Simulation summary

Compound	Space group	Case	Theory	Result
Pt3In	C2/m	neutral H interstitial, 32-atom cell	HISS	D(E) averaged from about 0.4 eV below to about 0.4 eV above EF 0.390 states/eV per atom
Sc5InAl2	I4/mcm	-	r²SCAN+SOC	D(E) averaged from about 0.4 eV below to about 0.4 eV above EF 0.923 states/eV per atom
Hf3Ti4CN6	R3m	substitutional Sn impurity at the Ti site (Sn_{Ti}) (site 3 of 4), dopant: Sn, 25%	GGA-PBEsol	D(E) averaged from about 0.4 eV below to about 0.4 eV above EF 0.288 states/eV per atom
Cd2HgSeTe2	Cm	-	HSE	computed direct gap Eg,dir 0.827 eV